r²SCAN on HSE06 geometries predicts that the Ta_{Hf}-Hᵢ associate in ferroelectric orthorhombic hafnium oxide (charge -1, spin 1/2, about C1 symmetry, nucleus: O with 3 Hf at 2.08 to 2.45 Å, 1 H at 2.09 Å and 1 Ta at 2.20 Å, 2.2 Å from the atom with the most spin) (remark: the electron may be partly the host's own) has an oxygen-17 quadrupole coupling constant (QCC) of -1.58 MHz and a spin-up minus spin-down electron count in the atom's Voronoi cell of 0.041 electrons.